Simulation summary

1. cubic Mo (Im-3m), stretched along [100] with all other stress components relaxed to a constant 4 GPa hydrostatic pressure, stress and strain in excess of their hydrostatic values: GGA-PBEsol true tensile stress at 1% strain 4.19 GPa, true tensile stress at 2.5% strain 10.0 GPa, true tensile stress at 5% strain 18.3 GPa, true tensile stress at 7.5% strain 24.9 GPa, true tensile stress at 10% strain 29.4 GPa, true tensile stress at 11.2% strain 30.7 GPa
2. the gas-phase protolysis CoCp2 + HCOOH → Co(HCOO)Cp + CpH: transition-state theory with Eckart tunneling on PW6B95-D3(BJ)//ωB97X-D3(BJ) (remark: the same calculation in ωB97M-V missed its lab check on rates; part of the path wasn't followed, so the barrier may be higher; needs a change of spin, so may be far slower) base-10 logarithm of the bimolecular rate constant in cm³/(molecule·s) at 100 °C for the quartet pathway in the high-pressure limit -21.5, base-10 logarithm of the bimolecular rate constant in cm³/(molecule·s) at 200 °C for the quartet pathway in the high-pressure limit -19.8, base-10 logarithm of the bimolecular rate constant in cm³/(molecule·s) at 300 °C for the quartet pathway in the high-pressure limit -18.6, base-10 logarithm of the bimolecular rate constant in cm³/(molecule·s) at 400 °C for the quartet pathway in the high-pressure limit -17.7